DFT results

harmonic transition-state theory on r²SCAN+rVV10//rev-vdW-DF2 predicts that the reaction Mo(N(CH3)2)4* → Mo(CH3NCH2)(N(CH3)2)3* + H* on Si-terminated tetragonal MoSi2(112) precovered with 4.8 H per nm² (1.65 nm² cell) (remark: the same calculation in rev-vdW-DF2 missed its lab check on clean surfaces' barriers; the surface itself rearranges; any barrier to entering the layer is left out; may be too fast, as any rise to the separated fragments isn't counted) has a log10 of the unblocked reaction probability per gas-surface encounter at 300 °C (no blocking by the layer) of 0.0.

DFT-r2SCAN predicts that Ru on Ti's site in tetragonal SrTiO3 (space group I4/mcm) (net spin 2 μB at charge 0 and 1 μB at charge -1) (remark: depends on the cell's size; may include a distortion of the host itself; such energies were too low in their lab check) has a Franck-Condon photoionization energy for electron release from charge -1 of 1.21 eV and a vertical emission energy for recombination of a valence band hole with the defect in charge state -1 of 1.09 eV.